DFT results

When N<sub>9</sub>Sc<sub>8</sub>Th in P-31m is calculated with r2SCAN, the shear elastic modulus is 140 GPa and the Young's modulus is 341 GPa.
We ran r2SCAN+U+rVV10 on Al<sub>5</sub>Cu<sub>5</sub>O<sub>12</sub>Si in Pm and found that its shear elastic modulus is 69 GPa and its Young's modulus is 177 GPa.
We ran r2SCAN on hexagonal iron germanide and found that its shear elastic modulus is 66 GPa and its Young's modulus is 165 GPa.
We ran r2SCAN on Nb<sub>5</sub>S<sub>2</sub>Se<sub>2</sub> in P4<sub>2</sub>/n and found that its shear elastic modulus is 54 GPa and its Young's modulus is 142 GPa.
We ran r2SCAN+U+rVV10 on CrF<sub>6</sub>Na in P-1 and found that its shear elastic modulus is 11 GPa and its Young's modulus is 28 GPa.
When AlO<sub>6</sub>ScTe in P4<sub>2</sub>nm is calculated with r2SCAN+rVV10, the shear elastic modulus is 115 GPa and the Young's modulus is 291 GPa.
We ran r2SCAN+rVV10 on NaNbSe<sub>2</sub> in P6<sub>3</sub>/mmc and found that its shear elastic modulus is 47 GPa and its Young's modulus is 115 GPa.
We ran r2SCAN on O<sub>26</sub>Sr<sub>27</sub>Te in Fm-3m and found that its shear elastic modulus is 54 GPa and its Young's modulus is 134 GPa.
When CaS<sub>6</sub>Y<sub>2</sub>Zr in C2/m is calculated with r2SCAN+rVV10, the shear elastic modulus is 31 GPa and the Young's modulus is 75 GPa.
When LaInTe in P4/nmm is calculated with r2SCAN+rVV10, the shear elastic modulus is 23 GPa and the Young's modulus is 61 GPa.
We ran r2SCAN+rVV10 on TaI2Cl2 in Immm and found that its shear elastic modulus is 12 GPa and its Young's modulus is 29 GPa.
We ran r2SCAN on Cu6GaGe in P4/mmm and found that its shear elastic modulus is 50 GPa and its Young's modulus is 136 GPa.
When Na2SbAsO6 in Imma is calculated with r2SCAN, the shear elastic modulus is 94 GPa and the Young's modulus is 231 GPa.
We ran r2SCAN on BiNb<sub>2</sub>O<sub>8</sub>Sb in P2<sub>1</sub> and found that its shear elastic modulus is 42 GPa and its Young's modulus is 106 GPa.
We ran r2SCAN on AuGaPd<sub>2</sub> in P4/mbm and found that its shear elastic modulus is 57 GPa and its Young's modulus is 153 GPa.
When CsMo<sub>3</sub>RbSb<sub>3</sub>Se<sub>3</sub>Tc<sub>3</sub> in P2<sub>1</sub>/m is calculated with r2SCAN+rVV10, the shear elastic modulus is 17 GPa and the Young's modulus is 44 GPa.